First-principles data

When an O atom (bonded to 1 In and 2 Ga; 2.80 Å from the defect) at an O vacancy holding one H (charge +1; as H on metal; the missing O was bonded to 1 In and 2 Ga; nearest metals Ga at 1.7 Å, In at 2.1 Å, Ga at 2.3 Å, Ga at 3.2 Å and Ga at 3.4 Å) in amorphous In-Ga oxide (In:Ga = 1:5) is calculated with r2SCAN (remark: not checked against measurements; a learned potential made the glass; without the cell's charged background, about 0.2 eV higher per unit of positive charge; with the core hole its sign may differ), the initial-state ΔBE(O 1s) vs. the O mean in the defect-free film is 0.38 eV and the initial-state ΔBE(O 1s) vs. the same atom without the defect is 0.09 eV.

When a surface O atom (bonded to 2 Hf, and to Hf of the adsorbate; 0.1 Å below the adsorbate-free surface's top heavy atom) beside the adsorbed product of the step O-H* + (O)2HfCl2* → (O)3HfCl* + HCl (earlier: HfCl4 binds at O-H and loses Cl as HCl, then the grafted group loses Cl as HCl to another O-H) on hydroxylated monoclinic HfO2(001), with 7.6 bridging OH per nm² (coverage 0.95 per nm²) is calculated with r²SCAN+rVV10 (remark: the product may have lower forms), the shortest O–Hf bond length is 2.04 Å, the longest O–Hf bond is 2.12 Å and the d(O–Hf_ads) is 2.07 Å.

We ran HSE06 on Os at the Ti position in rutile TiO2 (charge +3, spin 1/2, about D2h symmetry, nucleus: O with 1 Os at 1.84 Å and 2 Ti at 2.14 to 2.15 Å, 1.84 Å from the atom with the most spin, mean of 2 alike) and found that its smallest-magnitude principal value of the ¹⁷O hyperfine tensor is 0.86 MHz, its intermediate-magnitude principal value of the ¹⁷O hyperfine tensor is -1.76 MHz, its largest-magnitude principal value of the ¹⁷O hyperfine tensor is 6.32 MHz and its core-polarization contribution to the ¹⁷O isotropic hyperfine coupling constant is -3.34 MHz.

We ran DD-PBE0 on HSE06 geometries on Mn at the Ga position adjacent to As at the N position in wurtzite GaN (charge +1, spin 3/2, about Cs symmetry, nucleus: Ga with 4 N at 1.91 to 1.97 Å, 2.84 Å from the atom with the most spin, mean of 2 alike) and found that its ⁶⁹Ga quadrupole coupling constant is -15.4 MHz and its Voronoi spin population of the atom is 0.005 electrons.

We ran r²SCAN ΔSCF on r²SCAN+rVV10 geometries on a surface O atom (bonded to 3 Ir, and to B of the adsorbate; level with the adsorbate-free surface's top heavy atom) beside intact adsorbed BMe3 on Ir(111) with a quarter monolayer of O adsorbed at fcc hollows in a (2×2) pattern (areal coverage of 0.98 per square nanometer) (remark: its lab check passed, but had no case like this) and found that its O 1s core-level binding energy (CLBE, Fermi-level reference, aligned to one measured peak) is 530.59 eV.

When an ordered monolayer of the thiol C8H18S (R-SH → RS* + H*, R = octyl, H* on a surface anion) on uncoated rutile-phase GeO2(110) is calculated with r²SCAN+rVV10 on rev-vdW-DF2 geometries (remark: not checked against measurements; sensitive to the slab's thickness; a small difference, which magnifies errors), the incremental reaction energy per added molecule (2.80 → 3.74 nm⁻², negative if exothermic) is -1.4 eV.

We ran r²SCAN+rVV10 on one Ar atom in Sc2O3 (amorphous) (at one cell's bottleneck, in a ring of 4 Sc and 4 O atoms, centred 1.98 Å from the nearest atom of the undisturbed glass, closest contact Ar to O 2.38 Å) (remark: a learned potential made the glass; bonds of the glass change; a lower path may be missing) and found that its hop length d over the migration barrier is 4.2 Å, its maximum net displacement of a glass atom in the jump over the barrier is 2.2 Å, its energy barrier for that single jump from its higher-energy side at coarser settings is 1.93 eV and its diffusion barrier of that individual hop from its more stable site, with coarser settings is 3.24 eV.

When the reaction O-H* + HfCp(NMe2)3 → O-Hf(C5H5)(NMe2)2* + HNMe2 (first ligand exchange) on monoclinic ZrO2(-111) hydroxylated to 4.5 bridging OH/nm² (cell area 1.33 nm²) is calculated with HSE06-D3(BJ)//r²SCAN+rVV10, the slab LUMO energy relative to vacuum after the reaction step (any gaseous product removed) is -1.73 eV.